Calculations on Ag3InLa3 in P-1, triclinic with DFT-r2SCAN yield a cell parameter a of 4.620 angstrom, a unit-cell edge length b of 6.090 angstrom, a unit-cell edge length c of 15.31 angstrom, a volumetric mass density of 7.210 g/cm3, an avg. NN distance rNN of 2.984 angstrom and a minimum nearest-neighbour distance of 2.767 angstrom.